Calculated properties

At the PBEsol on HSE06 bands + SOC level, CaInP [P3m1, No. 156] shows an orientation-averaged electron mobility at room temperature of 160.8 cm² V⁻¹ s⁻¹, a mobility of electrons within the basal plane at room temperature of 157.9 cm² V⁻¹ s⁻¹, an electron mobility μ_e in the c direction at room temperature of 166.5 cm² V⁻¹ s⁻¹, a p-type carrier mobility at room temperature (orientational average) of 159.0 cm² V⁻¹ s⁻¹, a hole mobility in the ab plane at room temperature of 66.32 cm² V⁻¹ s⁻¹ and an out-of-plane (c-axis) hole mobility at room temperature of 344.4 cm² V⁻¹ s⁻¹. At the GGA-PBEsol level, CEr3In [Pm-3m, No. 221] (at the lattice parameters of Er3InO) shows a mean nearest-neighbour distance of 2.561 Å and a mean bond length between the C site and its 6 nearest neighbours of 2.365 Å. At the HSE level, InVO4 [Cmcm] (+1.6% uniaxial strain along [100]) shows a calculated bandgap energy of 4.66 eV. According to r²SCAN+D3(BJ), Hf2NbSe2Te4 [P3m1, No. 156] (+1.5% strain along [11-20], no Poisson relaxation) (remark: without LO-TO splitting) has a maximum zone-center phonon frequency (no LO-TO splitting) of 247 cm⁻¹. According to HSE, Li2TlNO4 [I-42m] has a calculated direct band gap of 4.265 eV. At the HSE12 level, NbPdTa [P4/nmm, No. 129] shows a calculated bandgap energy of 0.00 eV. At the GGA-PBEsol level, O7Sn2Ti2 [C2/m, No. 12] shows a V/N of 14.4 Å³/atom. According to PBEsol+D3(BJ)+SOC, AlAs2Ga2P [I-4m2, No. 119] (at 1 gigapascals) has a calculated direct band gap of 1.298 eV. At the PET-OMat-S (machine-learned potential) level, Ru2TaW3 [Cmmm, No. 65] (remark: without LO-TO splitting) shows a maximum zone-center phonon frequency (no LO-TO splitting) of 216 cm⁻¹. According to r²SCAN, BaMnO6W [P312, No. 149] (+1% axial strain in the [11-20] direction) has a V/N of 14.5 Å³/atom. According to PET-MAD-S 1.6 (machine-learned potential), CaPd2Ga3 [P6/mmm] has a Voigt–Reuss–Hill shear modulus of 44.51 GPa, a Hill Young's modulus E_H of 114.5 GPa, an elastic modulus C11 of 132.2 GPa, an elastic modulus C12 of 50.28 GPa, an elastic modulus C13 of 66.49 GPa and an elastic modulus C33 of 190.1 GPa. At the r²SCAN+D3(BJ)-ATM level, ordered In2Se2.5S0.5 [Cm, No. 8] shows an enthalpy of formation of -0.69 eV atom⁻¹. At the r²SCAN level, In4GaAs3Sb2 [R3m] (+1% biaxial strain in the (11-20) plane) shows a wavenumber of the lowest-lying optical phonon at the Brillouin zone centre (negative if imaginary) of 28.00 cm⁻¹. According to GGA-PBEsol, LaOY3 [P4/mmm, No. 123] has a V/N of 24.3 Å³/atom. At the HSE level, AlIrMoW [F-43m, No. 216] shows a bulk elastic modulus of 282 GPa. According to PBEsol+DMFT, CaNiSe2 [Cmcm] has a calculated bandgap energy of 0.00 eV. According to r²SCAN, Rb2SrOsO6 [Fm-3m] has a Poisson's ratio ν_H in the Hill approximation of 0.275, a polycrystalline longitudinal elastic wave velocity v_l of 4.953 km s⁻¹, an isotropic aggregate V_S of 2.759 km s⁻¹ and an elastic Debye temperature θ_D of 361.6 K. At the r²SCAN level, D022 Ni3Ta [I4/mmm, No. 139] shows an intrinsic resistivity at 300 K of 9.6 μΩ-cm. According to MACE-MPA-0 (machine-learned potential), CeCl6CsLi2 [R-3, No. 148] has a Voigt–Reuss–Hill shear modulus of 5.29 GPa, a Hill Young's modulus E_H of 13.87 GPa, a Poisson's ratio ν_H in the Hill approximation of 0.310, a polycrystalline longitudinal elastic wave velocity v_l of 2.820 km s⁻¹, an isotropic aggregate V_S of 1.479 km s⁻¹ and an elastic Debye temperature θ_D of 151.6 K. At the r²SCAN level, Pb2SSe4TeZn4 [Cm, No. 8] (at the lattice parameters of Zn4Hg2Se4TeS) shows a calculated bandgap energy of 0.47 eV. According to r²SCAN+D3(BJ), In2Al4P3As3 [P3m1] has a calculated bandgap energy of 1.69 eV. According to PET-OMat-S (machine-learned potential), B2NP [P-4m2, No. 115] (-1.5% (110) biaxial strain) (remark: without LO-TO splitting) has a maximum zone-center phonon frequency (no LO-TO splitting) of 971 cm⁻¹. According to HSE, Br2Cl2CsOTa [C2, No. 5] (remark: doubtful: it includes the strain energy of another functional's geometry) has a ΔH_mix relative to CsTaOCl4 (C2) and CsTaOBr4 (C2) of -3.241 meV atom⁻¹. At the HSE level, MgZn3STe3 [Amm2] shows an enthalpy of formation of -0.71 eV atom⁻¹. According to r²SCAN, GeSiTa [C2/c, No. 15] has a mean density of states in a window of roughly ±0.2 eV centred on E_F of 0.264 states/eV per atom, a ħω_p (directional average) of 3.879 eV and a (ρλ)_avg over directions of 20.83 10⁻¹⁶ Ω m². At the DFT-LDA level, half-Heusler GeHfPt shows a m_h* (harmonic average over directions) of 0.355 m₀. At the HSE level, HfIrNiPt [Pmmm, No. 47] shows an enthalpy of formation of -0.95 eV atom⁻¹. According to PBEsol+D3(BJ), BGaP2 [P3m1, No. 156] (+1.5% (0001) biaxial strain) has a calculated bandgap energy of 0.18 eV. At the r²SCAN level, CoFe2Si [F-43m, No. 216] (at the lattice parameters of Fe2CoGe) shows a mean density of states in a window of roughly ±0.2 eV centred on E_F of 0.653 states/eV per atom, an average band velocity magnitude at E_F of 3.739 10⁵ m/s, a spin polarization around the Fermi energy of -36.36 % and a largest local magnetic moment (spin contribution) of 2.873 μB. According to DFT-LDA, F6MnPt [R-3, No. 148] has a largest local magnetic moment (spin contribution) of 4.281 μB. At the r²SCAN level, Mg2HgZnSe4 [P-4m2] shows a V/N of 26.1 Å³/atom. According to GGA-PBEsol, rock-salt MgSe [Fm-3m] (-0.75% uniaxial strain along [111]) has an average κ_L at room temperature of 11.68 W/m·K, a κ_L (⊥ c, 300 K) of 11.53 W/m·K, a c-axis component of the lattice thermal conductivity tensor at room temperature of 11.97 W/m·K and a lattice thermal conductivity (κ_xx + κ_yy + κ_zz)/3 at room temperature with one isotope per element of 12.04 W/m·K.